Computed values

Ag3Cu9Sn4 (Pm) was studied in SevenNet-l3i5 (machine-learned potential), where its bulk modulus B equals 98 GPa.